Calculated properties

MGGAC predicts that triclinic C₅H₆N₂O₅ in P1̄ (under biaxial strain of +2.4% in the (001) plane) (remark: doubtful) has a CBM effective mass of 6.14 mₑ.

PET-OMAD-S (machine-learned potential) gives tetragonal CuPd₃La₂Si₄ in P4̄m2 a lowest q = 0 optical phonon frequency ν_opt (minus sign if imaginary) of 70.28 1/cm.

HSE06 gives rhombohedral AgPd₂RhMg₄ in R3̄m (under biaxial strain of +3% in the (0001) plane) a theoretical electronic band gap of 0.0 eV.

rev-vdW-DF2 gives monoclinic Zr₂VSSe₅ in Cm a theoretical electronic band gap of 0.0 eV.